First-principles data

- PH$_3$/TiN(100) adsorption system with a bare substrate, molecular adsorbate, areal density 0.86 nm⁻²: vdW-DF2 shortest bond from adsorbate P to surface Ti 2.74 Å
- PCl$_3$ adsorbed on a bare TiSi$_2$ (C54) (001) slab, molecular adsorbate, areal density 0.64 nm⁻²: r²SCAN+rVV10 (remark: the thin slab distorts; the surface is metastable, as it has a lower form; at best metastable, as a reacted form is lower in r2SCAN+rVV10) shortest bond from adsorbate P to surface Ti 2.45 Å, largest change in P-Cl bond length on adsorption 0.036 Å